Relaxed structures from a DFT study of the reaction AsH3(g) + Cl* → AsH2* + HCl(g) (exchange with a surface group; the molecule's H atom bonds to the surface group's Cl atom, and the rest of the molecule stays on the surface) at a surface In atom on otherwise clean InP(111)A-2×2

They can include metastable forms and reference structures, such as a clean host or a free molecule. Learned potentials proposed many of the starting structures, and made any amorphous part.

A slab (AsClH13In45P48), relaxed in r2SCAN+rVV10 with the first 33 atoms held:
108
Lattice="14.4172 0 0 7.2086 12.4857 0 0 0 30" pbc="T T F"
H 7.209 0 6
H 3.604 2.081 6
H 10.813 2.081 6
H 14.417 4.162 6
H 3.604 6.243 6
H 10.813 6.243 6
H 7.209 8.324 6
H 10.813 10.405 6
H 18.022 10.405 6
P 0 0 7.43
P 7.209 0 7.43
P 3.604 2.081 7.43
P 10.813 2.081 7.43
P 7.209 4.162 7.43
P 14.417 4.162 7.43
P 3.604 6.243 7.43
P 10.813 6.243 7.43
P 7.209 8.324 7.43
P 14.417 8.324 7.43
P 10.813 10.405 7.43
P 18.022 10.405 7.43
In 2.403 0 8.28
In 9.611 0 8.28
In 6.007 2.081 8.28
In 13.216 2.081 8.28
In 2.403 4.162 8.28
In 9.611 4.162 8.28
In 6.007 6.243 8.28
In 13.216 6.243 8.28
In 9.611 8.324 8.28
In 16.82 8.324 8.28
In 6.007 10.405 8.28
In 13.216 10.405 8.28
P 5.969 2.033 10.833
P 13.188 2.129 10.833
P 2.404 4.162 10.803
P 9.671 4.161 10.834
P 13.194 6.201 10.83
P 5.976 6.29 10.833
P 9.616 8.319 10.799
P 16.879 8.326 10.836
P 5.985 10.346 10.833
P 13.188 10.457 10.833
P 9.669 12.483 10.835
P 16.82 12.484 10.801
In 1.192 2.06 11.63
In 8.39 2.102 11.617
In 4.827 4.164 11.647
In 8.395 6.221 11.63
In 15.611 6.264 11.636
In 12.04 8.328 11.637
In 8.405 10.418 11.634
In 15.606 10.384 11.638
In 19.251 12.477 11.616
In 12.023 4.172 11.799
In 4.806 8.32 11.815
In 12.014 12.484 11.815
P 1.21 2.094 14.186
P 8.387 2.07 14.174
P 4.809 4.165 14.205
P 8.423 6.25 14.179
P 15.628 6.237 14.193
P 11.998 8.303 14.186
P 8.422 10.383 14.193
P 15.613 10.405 14.197
P 19.22 12.468 14.174
P 12.033 4.179 14.321
P 4.808 8.319 14.341
P 12.008 12.481 14.34
In 10.79 2.063 14.981
In 7.231 4.177 15.039
In 14.399 8.311 15.029
In 7.222 12.482 14.99
In 3.586 2.121 15.133
In 14.467 4.17 15.142
In 3.582 6.204 15.146
In 7.256 8.308 15.135
In 10.804 10.349 15.136
In 17.994 10.434 15.121
In 14.451 12.481 15.134
In 10.784 6.258 15.167
P 10.847 2.22 17.546
P 7.17 4.171 17.626
P 14.406 8.32 17.631
P 7.247 12.42 17.607
P 7.495 0.028 17.72
P 3.434 2.354 17.721
P 14.769 4.213 17.706
P 17.852 6.015 17.734
P 10.661 6.581 17.67
P 7.516 8.305 17.724
P 10.684 10.143 17.727
P 17.882 10.674 17.708
In 5.894 1.944 17.825
In 13.347 2.196 17.831
In 5.898 6.398 17.822
In 16.969 8.348 17.804
In 5.907 10.199 17.794
In 13.147 10.56 17.804
In 9.84 12.483 17.792
In 13.086 6.082 17.992
H 10.319 1.015 18.071
In 9.644 4.383 18.326
Cl 9.858 4.181 20.731
As 13.059 5.949 20.903
H 12.946 4.602 21.558
H 14.283 6.405 21.66
H 12.043 6.654 21.756

A slab (AsClH13In45P48), relaxed in r2SCAN+rVV10 with the first 33 atoms held:
108
Lattice="14.4172 0 0 7.2086 12.4857 0 0 0 30" pbc="T T F"
H 7.209 0 6
H 3.604 2.081 6
H 10.813 2.081 6
H 14.417 4.162 6
H 3.604 6.243 6
H 10.813 6.243 6
H 7.209 8.324 6
H 10.813 10.405 6
H 18.022 10.405 6
P 0 0 7.43
P 7.209 0 7.43
P 3.604 2.081 7.43
P 10.813 2.081 7.43
P 7.209 4.162 7.43
P 14.417 4.162 7.43
P 3.604 6.243 7.43
P 10.813 6.243 7.43
P 7.209 8.324 7.43
P 14.417 8.324 7.43
P 10.813 10.405 7.43
P 18.022 10.405 7.43
In 2.403 0 8.28
In 9.611 0 8.28
In 6.007 2.081 8.28
In 13.216 2.081 8.28
In 2.403 4.162 8.28
In 9.611 4.162 8.28
In 6.007 6.243 8.28
In 13.216 6.243 8.28
In 9.611 8.324 8.28
In 16.82 8.324 8.28
In 6.007 10.405 8.28
In 13.216 10.405 8.28
P 2.46 0 10.835
P 5.969 2.034 10.833
P 13.185 2.131 10.837
P 9.67 4.162 10.835
P 16.816 4.162 10.799
P 13.191 6.201 10.832
P 5.979 6.291 10.836
P 9.612 8.325 10.798
P 16.88 8.324 10.835
P 5.98 10.349 10.834
P 13.185 10.453 10.836
P 16.82 12.482 10.799
In 1.19 2.061 11.631
In 8.392 2.098 11.613
In 4.821 4.165 11.637
In 8.401 6.226 11.634
In 15.61 6.264 11.634
In 12.034 8.324 11.641
In 8.4 10.423 11.633
In 15.605 10.383 11.633
In 19.248 12.479 11.624
In 4.805 -0.001 11.813
In 12.02 4.173 11.806
In 4.806 8.319 11.819
P 1.209 2.089 14.191
P 8.391 2.066 14.167
P 4.792 4.166 14.19
P 15.64 6.238 14.188
P 8.421 6.257 14.186
P 11.99 8.298 14.194
P 8.417 10.381 14.188
P 15.616 10.408 14.191
P 19.214 12.474 14.186
P 12.029 4.186 14.333
P 4.805 8.32 14.344
P 12.008 12.481 14.339
In 10.786 2.07 14.999
In 7.214 4.174 14.998
In 14.404 8.312 15.003
In 7.218 12.474 14.993
In 3.588 2.121 15.135
In 14.475 4.171 15.126
In 7.245 8.311 15.15
In 10.796 10.353 15.13
In 17.993 10.432 15.129
In 14.452 12.481 15.132
In 3.594 6.205 15.169
In 10.77 6.261 15.192
P 7.156 4.148 17.55
P 10.852 2.21 17.576
P 14.409 8.309 17.606
P 7.245 12.41 17.61
P 7.494 0.007 17.717
P 3.437 2.335 17.725
P 14.782 4.21 17.712
P 17.861 6.004 17.739
P 10.67 6.541 17.737
P 7.522 8.307 17.714
P 10.678 10.127 17.719
P 17.878 10.66 17.721
In 5.902 1.929 17.818
In 13.356 2.187 17.833
In 13.103 6.067 17.828
In 16.977 8.327 17.802
In 5.905 10.184 17.799
In 13.139 10.544 17.794
In 9.839 12.467 17.791
In 5.922 6.368 17.985
H 10.337 0.988 18.076
In 9.588 4.341 18.337
Cl 9.323 4.146 20.735
As 6.282 6.226 20.863
H 7.57 6.657 21.5
H 5.374 7.146 21.643
H 6.049 5.001 21.703

A slab (AsClH13In45P48), relaxed in r2SCAN+rVV10 with the first 33 atoms held:
108
Lattice="14.4172 0 0 7.2086 12.4857 0 0 0 30" pbc="T T F"
H 7.209 0 6
H 3.604 2.081 6
H 10.813 2.081 6
H 14.417 4.162 6
H 3.604 6.243 6
H 10.813 6.243 6
H 7.209 8.324 6
H 10.813 10.405 6
H 18.022 10.405 6
P 0 0 7.43
P 7.209 0 7.43
P 3.604 2.081 7.43
P 10.813 2.081 7.43
P 7.209 4.162 7.43
P 14.417 4.162 7.43
P 3.604 6.243 7.43
P 10.813 6.243 7.43
P 7.209 8.324 7.43
P 14.417 8.324 7.43
P 10.813 10.405 7.43
P 18.022 10.405 7.43
In 2.403 0 8.28
In 9.611 0 8.28
In 6.007 2.081 8.28
In 13.216 2.081 8.28
In 2.403 4.162 8.28
In 9.611 4.162 8.28
In 6.007 6.243 8.28
In 13.216 6.243 8.28
In 9.611 8.324 8.28
In 16.82 8.324 8.28
In 6.007 10.405 8.28
In 13.216 10.405 8.28
P 9.61 0 10.799
P 5.969 2.031 10.832
P 13.186 2.133 10.836
P 2.403 4.162 10.799
P 9.67 4.162 10.835
P 13.19 6.203 10.831
P 5.98 6.291 10.836
P 9.612 8.323 10.799
P 16.878 8.328 10.836
P 5.981 10.349 10.832
P 13.185 10.454 10.836
P 9.669 12.484 10.836
In 1.19 2.06 11.629
In 8.388 2.102 11.618
In 4.827 4.163 11.639
In 8.402 6.224 11.636
In 15.61 6.263 11.628
In 12.034 8.326 11.643
In 8.4 10.422 11.634
In 15.604 10.387 11.636
In 19.248 12.479 11.618
In 12.02 4.175 11.804
In 4.806 8.321 11.814
In 12.014 12.484 11.818
P 1.211 2.089 14.188
P 8.385 2.064 14.171
P 4.806 4.162 14.194
P 15.628 6.24 14.181
P 8.425 6.253 14.191
P 11.989 8.304 14.195
P 8.423 10.385 14.19
P 15.613 10.416 14.194
P 19.216 12.471 14.177
P 12.028 4.187 14.331
P 4.807 8.321 14.339
P 12.009 12.483 14.343
In 10.785 2.066 14.985
In 7.228 4.17 15.024
In 14.401 8.321 15.005
In 7.216 12.476 14.991
In 3.589 2.121 15.136
In 14.474 4.168 15.124
In 3.583 6.202 15.135
In 7.254 8.316 15.138
In 10.803 10.358 15.146
In 17.991 10.434 15.123
In 10.777 6.265 15.195
In 14.445 12.481 15.157
P 10.845 2.214 17.551
P 7.165 4.168 17.598
P 14.411 8.307 17.597
P 7.244 12.416 17.608
P 7.491 0.027 17.725
P 3.432 2.347 17.723
P 14.782 4.203 17.709
P 17.854 5.996 17.719
P 10.681 6.552 17.738
P 7.512 8.3 17.727
P 10.668 10.138 17.716
P 17.875 10.657 17.714
In 5.896 1.943 17.827
In 13.342 2.189 17.83
In 13.11 6.064 17.826
In 5.896 6.389 17.811
In 16.973 8.325 17.788
In 5.904 10.195 17.799
In 9.838 12.476 17.789
In 13.142 10.547 17.936
H 10.331 0.999 18.068
In 9.618 4.349 18.369
Cl 9.581 4.038 20.749
As 13.197 10.007 20.834
H 12.53 8.711 21.212
H 14.476 9.754 21.592
H 12.541 10.834 21.912

A slab (AsH12In45P48), relaxed in r2SCAN+rVV10 with the first 33 atoms held:
106
Lattice="14.4172 0 0 7.2086 12.4857 0 0 0 30" pbc="T T F"
H 7.209 0 6
H 3.604 2.081 6
H 10.813 2.081 6
H 14.417 4.162 6
H 3.604 6.243 6
H 10.813 6.243 6
H 7.209 8.324 6
H 10.813 10.405 6
H 18.022 10.405 6
P 0 0 7.43
P 7.209 0 7.43
P 3.604 2.081 7.43
P 10.813 2.081 7.43
P 7.209 4.162 7.43
P 14.417 4.162 7.43
P 3.604 6.243 7.43
P 10.813 6.243 7.43
P 7.209 8.324 7.43
P 14.417 8.324 7.43
P 10.813 10.405 7.43
P 18.022 10.405 7.43
In 2.403 0 8.28
In 9.611 0 8.28
In 6.007 2.081 8.28
In 13.216 2.081 8.28
In 2.403 4.162 8.28
In 9.611 4.162 8.28
In 6.007 6.243 8.28
In 13.216 6.243 8.28
In 9.611 8.324 8.28
In 16.82 8.324 8.28
In 6.007 10.405 8.28
In 13.216 10.405 8.28
P 5.972 2.033 10.836
P 13.188 2.13 10.833
P 9.669 4.162 10.833
P 16.816 4.161 10.799
P 13.192 6.202 10.83
P 5.977 6.292 10.834
P 9.612 8.32 10.799
P 16.879 8.325 10.835
P 5.984 10.35 10.836
P 13.188 10.455 10.835
P 9.67 12.484 10.834
P 16.819 12.483 10.802
In 1.191 2.058 11.635
In 8.393 2.101 11.62
In 4.822 4.166 11.635
In 8.397 6.222 11.636
In 15.61 6.263 11.637
In 12.037 8.326 11.636
In 8.405 10.421 11.635
In 15.606 10.381 11.64
In 19.249 12.48 11.62
In 12.02 4.172 11.796
In 4.806 8.322 11.816
In 12.014 12.484 11.815
P 8.394 2.07 14.183
P 15.611 2.108 14.187
P 4.781 4.169 14.194
P 8.44 6.249 14.188
P 15.621 6.232 14.188
P 12.003 8.319 14.188
P 8.428 10.386 14.194
P 15.613 10.393 14.196
P 19.221 12.466 14.184
P 4.802 0.003 14.341
P 12.03 4.188 14.317
P 4.811 8.322 14.342
In 0.02 0 14.989
In 10.806 2.068 14.981
In 7.199 4.179 14.99
In 14.4 8.296 15.048
In 3.568 2.12 15.128
In 17.986 6.216 15.149
In 7.261 8.309 15.128
In 10.808 10.36 15.147
In 17.989 10.431 15.13
In 14.457 12.47 15.128
In 14.448 4.186 15.175
In 10.821 6.28 15.179
P 10.876 2.193 17.589
P 7.113 4.158 17.606
P 14.392 8.284 17.62
P 7.252 12.399 17.606
P 7.512 0.015 17.714
P 3.431 2.353 17.719
P 14.762 4.227 17.699
P 17.847 6.023 17.733
P 10.711 6.569 17.706
P 7.533 8.306 17.72
P 10.709 10.146 17.733
P 17.886 10.671 17.716
In 5.873 1.882 17.794
In 5.881 6.438 17.802
In 16.932 8.355 17.822
In 5.905 10.186 17.795
In 13.186 10.522 17.817
In 9.844 12.476 17.8
In 13.413 2.193 17.857
In 9.612 4.391 17.862
H 10.206 1.027 18.04
In 13.129 6.074 18.429
H 12.852 4.72 21.141
As 13.319 6.168 21.063
H 11.889 6.67 21.193
